| compound | symmetry | system | method | remark | result |
|---|---|---|---|---|---|
| Co | Fm-3m | substitutional carbon atom (C_Co), 1 in 27 | PBE | - | density of states N(E) averaged over approximately E_F ± 0.4 eV 1.122 states/eV per atom; spin polarization near the Fermi level -62.68 %; cell spin magnetic moment 40.14 μB; largest on-site spin moment 1.712 μB |
| In2GaAs2Sb | P3m1 | - | LAK | - | density of states N(E) averaged over approximately E_F ± 0.4 eV 0.048 states/eV per atom |
| Y2BNBr2 | - | freestanding sheet | PBE | - | density of states N(E) averaged over approximately E_F ± 0.4 eV 0.296 states/eV per atom |
| HfTa4C5 | C2/m | neutral missing carbon atom (v_C) (next to 6 Ta), 30-atom cell | optB88-vdW | - | density of states N(E) averaged over approximately E_F ± 0.4 eV 0.295 states/eV per atom |
| Hf6CoNi3Si6 | Cm | - | r2SCAN+rVV10 | - | density of states N(E) averaged over approximately E_F ± 0.4 eV 0.494 states/eV per atom; mixing energy relative to Hf3Co2Si3 and Hf3Ni2Si3 in the Cmcm structure 1.844 meV/atom |
| L10 PtPd | P4/mmm | iron dopant on a platinum site (Fe_Pt), under -0.75% of biaxial strain in the (001) plane, 12.5% Fe | PBE | doubtful | density of states N(E) averaged over approximately E_F ± 0.4 eV 1.361 states/eV per atom; spin polarization near the Fermi level -8.25 % |
| Co2P | Pnma | - | PBEsol | doubtful | density of states N(E) averaged over approximately E_F ± 0.4 eV 0.926 states/eV per atom |
| Re2RuPtSi2 | Pmn2_1 | neutral missing silicon atom (v_Si) (next to 3 Pt, 5 Re and 1 Ru), 24-atom cell | vdW-DF2 | - | density of states N(E) averaged over approximately E_F ± 0.4 eV 0.584 states/eV per atom |
| SnSi3Ge4 | P3m1 | neutral Sn interstitial, 32-atom cell | r2SCAN+rVV10 | - | density of states N(E) averaged over approximately E_F ± 0.4 eV 0.118 states/eV per atom |
| AlB3P2Sb2 | Cmm2 | neutral missing phosphorus atom (v_P), 32-atom cell | r²SCAN | - | density of states N(E) averaged over approximately E_F ± 0.4 eV 0.132 states/eV per atom |
| YCuAs2 | P4/nmm | - | optB88-vdW | doubtful | density of states N(E) averaged over approximately E_F ± 0.4 eV 0.235 states/eV per atom |
| KLaFeTaO6 | P4mm | - | r²SCAN | not the ground state | density of states N(E) averaged over approximately E_F ± 0.4 eV 0.103 states/eV per atom; spin polarization near the Fermi level -30.97 %; largest on-site spin moment 3.773 μB |